Calculated properties

formula & space group & method & remark & theoretical band gap [eV] \\
\hline
PrBS₃ & Pna2₁ & HSE06 & 4f levels left out & 3.4 \\
La-Mg-Ni compound La₂MgNi₂ & P4/mbm & r²SCAN & - & 0.0 \\